Formula & Case & Functional & Remark & Transition level above valence band of 4H-SiC (-1/-2) [eV] & Transition level above valence band of 4H-SiC (-2/-3) [eV] \\
\hline
a Si vacancy with N in place of C beside it near the interface of SiO2 on the polar faces of 4H-SiC & 3.2 Å into the 4H-SiC from interface 1, the Si face, (0001), of 4H-SiC against SiO2 & TASK & one site in one model; the same calculation in HSE06 missed its lab check & 1.74 & 2.44 \\